Simulation summary

BaThV2O6 in P2_1/m / r2SCAN+U / ΔE_f: -3.17 eV atom⁻¹
LaGeBO5 in P31 / r2SCAN / compression modulus: 143 GPa
CaTe in Pm-3m, (100) surface / r2SCAN+rVV10 (remark: may be polar) / surface formation energy: 1.51 J/m²
Ba8Mn4O13 in C2 / r2SCAN+U / computed min. direct gap: 1.95 eV
RuBe4Si in F-43m / r2SCAN / total magnetic moment per atom: 0.00 Bohr magnetons per atom
Y3Ni3InSb2 in Imm2 / r2SCAN / compression modulus: 91 GPa
LiMnCu6 in Fm-3m / r2SCAN / site magnetic moment (max.): 3.88 μB / saturation magnetization: 0.00 T / absolute spin polarisation at the Fermi level: 0.00 % / E(lowest non-FM order) − E(FM): -42 meV per magnetic atom
Ca4LaN3 in R-3m, (0001) surface / r2SCAN+rVV10 / surface formation energy: 0.56 J/m²
Ba3BiN6 in Pm-3 / r2SCAN / ΔE_f: -0.44 eV atom⁻¹
W2TeSe3 in P3m1 / r2SCAN+rVV10 / crystallographic density D_x: 9.29 g/cm3 / formation energy ΔE_cp relative to the most competing phases: 32 meV/atom / cohesive energy of the solid: 5.02 eV atom⁻¹
CdAl2GeN4 in Pmn21, temperature: 300 / r2SCAN+rVV10 / r2SCAN Boltzmann-transport lattice thermal conductivity κ_l along the best-conducting direction at 300 K: 57.85 W/(m·K) / average lattice thermal conductivity κ_L at 300 K without isotope scattering (Boltzmann transport equation, r2SCAN): 55.06 W/(m·K) / four-phonon (4ph) share of scattering among the phonons responsible for heat transport at 300 K from the Peierls–Boltzmann equation in r2SCAN: 3.2 % / phonon mean-free-path at a normalised accumulated thermal conductivity of 0.5 at 300 K (Peierls–Boltzmann equation, r²SCAN): 902.5 nm / BTE-calculated LTC along the a axis at 300 K using r2SCAN: 54.56 W/(m·K) / r2SCAN lattice thermal conductivity κ_L in the b direction at 300 K from the phonon Boltzmann equation: 46.12 W/(m·K)
ScAlBr4Cl2 in C2 / r2SCAN+rVV10 / compression modulus: 17 GPa
Zn7CoTe8 in P-4m2 / Boltzmann equation in r2SCAN+rVV10 / average relative linewidth ⟨Γ/ω⟩ at 300 K from the r2SCAN phonon Boltzmann equation: 0.99 %
Ba2AuO3 in C2/m / HSE06 / computed band gap E_g: 2.49 eV
WMo2Tc3Al(110) slab in P4/mmm / PBEsol / work function: 4.82 eV
CoPtO3 in R-3 / r2SCAN / crystallographic density D_x: 9.39 g/cm3 / formation energy ΔE_cp relative to the most competing phases: 145 meV/atom / cohesive energy of the solid: 4.62 eV atom⁻¹
RhBO3 in R-3c, temperature: 300 / HSE06 / lattice thermal conductivity along the c axis at 300 K (BTE, HSE06): 64.52 W/(m·K)
α-CuGaO2 / r2SCAN+U+rVV10 / total magnetic moment per atom: 0.00 Bohr magnetons per atom
Ba2HgTe3(111) slab in Pnma / r2SCAN / surface formation energy: 0.37 J/m²
GaAlF6 in Imma / r2SCAN / atomic volume: 14.9 A^3/atom
15R-ZnS, temperature: 300 / r2SCAN+rVV10 / r2SCAN Boltzmann-transport lattice thermal conductivity κ_l along the best-conducting direction at 300 K: 31.54 W/(m·K) / average lattice thermal conductivity κ_L at 300 K without isotope scattering (Boltzmann transport equation, r2SCAN): 34.61 W/(m·K) / four-phonon (4ph) share of scattering among the phonons responsible for heat transport at 300 K from the Peierls–Boltzmann equation in r2SCAN: 21.8 % / phonon mean-free-path at a normalised accumulated thermal conductivity of 0.5 at 300 K (Peierls–Boltzmann equation, r²SCAN): 294.0 nm / BTE-calculated LTC along the a axis at 300 K using r2SCAN: 31.54 W/(m·K) / r2SCAN lattice thermal conductivity κ_L in the b direction at 300 K from the phonon Boltzmann equation: 31.54 W/(m·K) [observed: ZnS (wurtzite, P63mc): thermal conductivity 27 W/(m K) (in the basal plane)]
CuAuHg in F-43m / G0W0 from r2SCAN / excited-electron lifetime at 2 eV from one-shot GW: 12.8 fs / electron inelastic mean free path λ at 2 eV in the G0W0 approximation: 19.6 nm / electron inelastic mean free path λ at 5 eV in the G0W0 approximation: 3.9 nm / G0W0 quasiparticle lifetime of holes 2 eV below the Fermi level: 20.4 fs / inelastic scattering length of holes at 2 eV in the G0W0 approximation: 2.8 nm
WMoN4 in P-6m2 / G0W0 from r2SCAN (with r2SCAN's spin-orbit coupling added) / computed lowest direct energy gap at the G0W0 level including spin–orbit interaction: 1.32 eV / computed minimum direct gap minus fundamental gap from G0W0 with spin-orbit coupling: 0.00 eV
Li3MgGeP3 in Cc, bands: hse06, direction: fastest, kelvin: 300, field: 100, length: 50 / ensemble Monte Carlo (on r2SCAN's valleys corrected by HSE06) / maximum electron drift velocity: 0.83 10⁷ cm/s / field strength at which the electron drift velocity rises to 90% of its maximum: 200 kV/cm / relative decrease in electron velocity between the peak-velocity field and twice that field: 14 % / electron drift velocity at 100 kV/cm: 0.54 10⁷ cm/s / average electron energy at 100 kV/cm: 0.053 eV / average electron velocity over the first 50 nm at 100 kV/cm: 0.52 10⁷ cm/s
ZnSc6N4 in I4/mmm, (110) surface / r2SCAN / work function: 2.86 eV
GaAlF4 in Cc / r2SCAN / ΔE_f: -3.13 eV atom⁻¹
Sr3Ta2O8 in C2/c / Boltzmann equation in r2SCAN / proportion of κ_L due to wave-like phonon tunnelling at 300 K (Boltzmann equation, r2SCAN): 10.12 % / r2SCAN Boltzmann-transport lattice thermal conductivity anisotropy (highest/lowest direction) at 300 K: 1.25 / lattice thermal conductivity along the least conductive direction at 300 K (r2SCAN): 3.60 W/(m·K) / average relative linewidth ⟨Γ/ω⟩ at 300 K from the r2SCAN phonon Boltzmann equation: 2.52 % / r2SCAN BTE lattice thermal conductivity at 300 K, averaged over x, y and z: 3.99 W/(m·K)
Fe3Cu in Fm-3m / revTPSS / atomic volume: 11.3 A^3/atom
ZnAlSbTe in R3m / r2SCAN / computed band gap E_g: 1.62 eV
Ti2WRe5 in R-3m / r2SCAN / atomic volume: 14.9 A^3/atom
LaAsS in Pnma / r2SCAN+D4 / total magnetic moment per atom: 0.00 Bohr magnetons per atom
KNbN2(101) slab in I-42d / r2SCAN (remark: may be polar) / surface formation energy: 1.39 J/m²